Calculated properties

With DFT-PBEsol, we obtain for the band of the O-H stretch of hydrogen-bonded OH bonded to Si (one mode per cell) at the reacting site before the step O-MoCl3(OH)* + H2O → O-MoCl2(OH)2* + HCl (earlier: MoCl5 binds at O-H and loses Cl as HCl, then H2O replaces the grafted group's Cl with OH, releasing HCl) on hydroxylated α-cristobalite SiO2(101) (single silanols, 4.9 OH/nm²) (1.6 nm² cell) an average interatomic distance in the bonds that stretch of 0.988 Å.
With DFT-PBEsol, we obtain for the band of the antisymmetric Si-N stretch of NH bonded to two Si (mixed with the bend of NH bonded to two Si; 9 modes per cell) on β-Si3N4(0001) with 6.0 NH2 and 6.0 NH per nm² (1.5 nm² cell) an average interatomic distance in the bonds that stretch of 1.718 Å.